Simulation summary

According to GGA-PBE, NbWCN [No. 156] ((0001) in-plane biaxial strain of +1.2%) has a density of states within about 0.4 eV of the Fermi level of 0.412 states/eV per atom, an energy relative to the unstrained cell of 6.334 meV/atom and a mean in-plane stress, positive in tension of 7.768 GPa.
At the LDA level, Hf5NbN6 [P-3m1] (-1% biaxial strain in the (0001) plane) shows a density of states within about 0.4 eV of the Fermi level of 0.301 states/eV per atom, an energy relative to the unstrained cell of 3.423 meV/atom and a mean in-plane stress, positive in tension of -5.108 GPa.
According to PBE+D3(BJ), Hf4SSe5Te2 [No. 156] has a density of states within about 0.4 eV of the Fermi level of 0.180 states/eV per atom.
According to GGA-PBE, HfWO4 [P21/c] (-0.5% uniaxial strain along [010]) has a density of states within about 0.4 eV of the Fermi level of 0.598 states/eV per atom, an energy relative to the unstrained cell of 0.112 meV/atom and a uniaxial stress, positive in tension of -0.556 GPa.
According to GFN1-xTB (tight binding), Mo3ReS6Se2 [Cm] (-2.25% biaxial strain in the (100) plane) has a density of states within about 0.4 eV of the Fermi level of 0.245 states/eV per atom.
According to GGA-PBEsol, Hf3Ni2Si3 [Cmcm] has a density of states within about 0.4 eV of the Fermi level of 0.487 states/eV per atom.
According to LDA, CoCu [R-3m] has a density of states within about 0.4 eV of the Fermi level of 0.973 states/eV per atom, a spin polarisation near the Fermi level of -66.28 % and a largest spin moment on one atom of 1.615 μB.
At the GGA-PBE level, Co10NiCu [No. 156] (remark: doubtful) shows a density of states within about 0.4 eV of the Fermi level of 0.943 states/eV per atom and a spin polarisation near the Fermi level of -61.34 %.
According to GGA-PBEsol, RhIr3O8 [No. 65] ((001) in-plane biaxial strain of +1%) has a density of states within about 0.4 eV of the Fermi level of 0.478 states/eV per atom.
At the LDA (VWN) level, HfTa4NbC6 [No. 156] shows a density of states within about 0.4 eV of the Fermi level of 0.306 states/eV per atom.
At the AM05 level, HfZrMo2O8 [No. 21] shows a density of states within about 0.4 eV of the Fermi level of 0.379 states/eV per atom, a spin polarisation near the Fermi level of 66.59 % and a largest spin moment on one atom of 1.374 μB.
At the GGA-PBE level, Fe2PtNi9 [No. 123] ((001) in-plane biaxial strain of +1%) shows a density of states within about 0.4 eV of the Fermi level of 1.056 states/eV per atom, a spin polarisation near the Fermi level of -52.14 % and a largest spin moment on one atom of 2.828 μB.